First-principles data

amorphous-phase MgSiO3, reaction Si-O + NH3 → Si-NH2 + H-O of one molecule with one Si-O bond, for one representative 1.63 Å Si–O bond, attacked Si coordinated by 4 O, leaving O by 2 Si, Si–O–Si angle 125° by transition-state theory on r²SCAN+rVV10 (remark: not checked against measurements; a learned potential made the glass; other bonds change too; may be several orders of magnitude too high; the search is unsure in glasses with a metal; rough, as the saddle's unstable mode wasn't resolved; no tunnelling or back reaction) => log10 of the rate in s⁻¹, normalized per bond, at the equilibrium gas loading for 1 bar and 25 °C -51.3
a-Si:H with C_H = 10 at.% (simulation cell: H12Si108), reaction Si-H + H2 → Si-H + H2 of one molecule with one Si-H bond, at one 1.49 Å bond picked for a low transition state, with the attacked Si bonded to 2 H and 2 Si, and the leaving H to 1 Si by transition-state theory on r²SCAN+rVV10 (remark: not checked against measurements; a learned potential made the glass; other bonds change too; some cells of the glass have a lower form; may be several orders of magnitude too high; the highest of 2 saddles; rough, as the saddle's unstable mode wasn't resolved; a higher saddle may lie on the way; no tunnelling or back reaction) => log10 of the rate in s⁻¹, normalized per bond, at the equilibrium gas loading for 1 bar and 25 °C -25.9
amorphous-phase InGaZnO4, reaction In-O + H2O → In-OH + H-O of one molecule with one In-O bond, a single bond of length 2.13 Å selected for low TS energy, target In bound to 5 O, departing O bound to 1 Ga plus 2 In at 94° and 120° from the bond by transition-state theory on r²SCAN+rVV10 (remark: not checked against measurements; a learned potential made the glass; other bonds change too; may be several orders of magnitude too high; the search is unsure in glasses with a metal; the attacked bond doesn't fully break; no tunnelling or back reaction) => log10 of the rate in s⁻¹, normalized per bond, at the equilibrium gas loading for 1 bar and 25 °C 1.0
amorphous-phase Hf2Si2O5N2, reaction Si-O + H2O → Si-OH + H-O of one molecule with one Si-O bond, one site selected for a low TS, d(Si–O) = 1.64 Å, neighbors: 3 O + 1 N (attacked Si), 1 Si + 2 Hf (leaving O), angles to the bond at O = 90°, 138° by transition-state theory on r²SCAN+rVV10 (remark: not checked against measurements; a learned potential made the glass; other bonds change too; may be several orders of magnitude too high; the search is unsure in glasses with a metal; the attacked bond doesn't fully break; no tunnelling or back reaction) => log10 of the rate in s⁻¹, normalized per bond, at the equilibrium gas loading for 1 bar and 25 °C 3.0
amorphous-phase CaMgSi2O6, reaction Mg-O + H2O → Mg-OH + H-O of one molecule with one Mg-O bond, at one 1.97 Å bond picked as typical, with the attacked Mg bonded to 6 O, and the leaving O to 1 Si, 1 Mg and 1 Ca at angles of 101° and 129° to the bond by transition-state theory on r²SCAN+rVV10 (remark: not checked against measurements; a learned potential made the glass; other bonds change too; the search is unsure in glasses with a metal; the attacked bond doesn't fully break; no tunnelling or back reaction) => log10 of the rate in s⁻¹, normalized per bond, at the equilibrium gas loading for 1 bar and 400 °C 2.3, log10 of the rate in s⁻¹, normalized per bond, at the equilibrium gas loading for 1 bar and 900 °C 3.5
non-crystalline SiOCN with 11 atom % H (represented by Si40O40N18C10H14), reaction Si-O + NH3 → Si-NH2 + H-O of one molecule with one Si-O bond, at one 1.68 Å bond picked for a low transition state, with the attacked Si bonded to 2 O, 1 N and 1 C, and the leaving O to 2 Si at an angle of 153° to the bond by transition-state theory on r²SCAN+rVV10 (remark: not checked against measurements; the glass is a bond-switching model; other bonds change too; the highest of 2 saddles; no tunnelling or back reaction) => log10 of the rate in s⁻¹, normalized per bond, at the equilibrium gas loading for 1 bar and 400 °C 0.5, log10 of the rate in s⁻¹, normalized per bond, at the equilibrium gas loading for 1 bar and 900 °C 2.6
amorphous-phase Al3O3N, reaction Al-O + H2O → Al-OH + H-O of one molecule with one Al-O bond, one representative 1.72 Å bond, attacked Al coordinated by 3 O and 1 N, leaving O by 3 Al at 109° and 144° to that bond by transition-state theory on r²SCAN+rVV10 (remark: not checked against measurements; a learned potential made the glass; other bonds change too; the search is unsure in glasses with a metal; rough, as the saddle's unstable mode wasn't resolved; the attacked bond doesn't fully break; includes a lasting rearrangement of the glass; no tunnelling or back reaction) => log10 of the rate in s⁻¹, normalized per bond, at the equilibrium gas loading for 1 bar and 400 °C -6.7, log10 of the rate in s⁻¹, normalized per bond, at the equilibrium gas loading for 1 bar and 900 °C -1.9
amorphous Sc2O3, reaction Sc-O + H2O → Sc-OH + H-O of one molecule with one Sc-O bond, at one 2.31 Å bond picked as typical, with the attacked Sc bonded to 7 O, and the leaving O to 4 Sc at angles of 90°, 100° and 132° to the bond by transition-state theory on r²SCAN+rVV10 (remark: not checked against measurements; a learned potential made the glass; other bonds change too; may be several orders of magnitude too high; the search is unsure in glasses with a metal; rough, as the saddle's unstable mode wasn't resolved; a higher saddle may lie on the way; no tunnelling or back reaction) => log10 of the rate in s⁻¹, normalized per bond, at the equilibrium gas loading for 1 bar and 25 °C -23.7
amorphous HfO2, reaction Hf-O + CH3OH → Hf-OCH3 + H-O of one molecule with one Hf-O bond, at one 2.2 Å bond picked as typical, with the attacked Hf bonded to 8 O, and the leaving O to 3 Hf at angles of 103° and 144° to the bond by transition-state theory on r²SCAN+rVV10 (remark: not checked against measurements; a learned potential made the glass; other bonds change too; the search is unsure in glasses with a metal; the attacked bond doesn't fully break; no tunnelling or back reaction) => log10 of the rate in s⁻¹, normalized per bond, at the equilibrium gas loading for 1 bar and 400 °C -29.9, log10 of the rate in s⁻¹, normalized per bond, at the equilibrium gas loading for 1 bar and 900 °C -16.0
amorphous-phase Al2O3, reaction Al-O + CH3OH → Al-OCH3 + H-O of one molecule with one Al-O bond, for one 1.91 Å Al–O linkage taken as typical, its attacked Al having 5 bonds to O and its outgoing O bridging 4 Al at 91°, 92° and 156° to the linkage by transition-state theory on r²SCAN+rVV10 (remark: not checked against measurements; a learned potential made the glass; other bonds change too; the search is unsure in glasses with a metal; the attacked bond doesn't fully break; includes a lasting rearrangement of the glass; no tunnelling or back reaction) => log10 of the rate in s⁻¹, normalized per bond, at the equilibrium gas loading for 1 bar and 400 °C -29.3, log10 of the rate in s⁻¹, normalized per bond, at the equilibrium gas loading for 1 bar and 900 °C -15.6
Si-rich a-SiN:H with 13 at.% H (Si52N56H16 model), reaction Si-N + H2O → Si-OH + H-N of one molecule with one Si-N bond, at one 1.81 Å bond picked for a low product, with the attacked Si bonded to 1 H, 2 N and 1 Si, and the leaving N to 3 Si at angles of 107° and 133° to the bond by transition-state theory on r²SCAN+rVV10 (remark: not checked against measurements; the glass is a bond-switching model; may be several orders of magnitude too high; includes a lasting rearrangement of the glass; no tunnelling or back reaction) => log10 of the rate in s⁻¹, normalized per bond, at the equilibrium gas loading for 1 bar and 25 °C -4.7
amorphous Si2N2O, reaction Si-N + H2O → Si-OH + H-N of one molecule with one Si-N bond, at one 1.75 Å bond picked as typical, with the attacked Si bonded to 1 O and 3 N, and the leaving N to 3 Si at angles of 87° and 134° to the bond by transition-state theory on r²SCAN+rVV10 (remark: not checked against measurements; a learned potential made the glass; other bonds change too; may be several orders of magnitude too high; the attacked bond doesn't fully break; no tunnelling or back reaction) => log10 of the rate in s⁻¹, normalized per bond, at the equilibrium gas loading for 1 bar and 25 °C -36.7